Simulation summary

At the PBEsol (partly with r2SCAN force constants) + T-matrix and Boltzmann transport level, an Al-on-C substitution in 4H-SiC (4H, C(h) site, charge state +1, 2 unpaired electrons, free-carrier scattering neglected, defect concentration 1×10²⁰ cm⁻³) (remark: the same calculation in r2SCAN missed its lab check on dopants that give free carriers; the defect's scattering is probably a little low; leaves out scattering by the defect's spin or reorientation; from a small supercell, whose images affect the defect strongly; sensitive to a small gap between the defect's levels) shows an avg. phonon-defect relaxation rate 1/τ_def (f = 2 THz) of 1.4 ns⁻¹, an avg. phonon-defect relaxation rate 1/τ_def (f = 3 THz) of 11 ns⁻¹, an avg. phonon-defect relaxation rate 1/τ_def (f = 4 THz) of 230 ns⁻¹, an avg. phonon-defect relaxation rate 1/τ_def (f = 6 THz) of 180 ns⁻¹, an avg. phonon-defect relaxation rate 1/τ_def (f = 8 THz) of 220 ns⁻¹ and an avg. phonon-defect relaxation rate 1/τ_def (f = 12 THz) of 140 ns⁻¹.